Ga1 In1 O2, freestanding sheet; PBE0@PBE; calculated energy band gap: 2.3 eV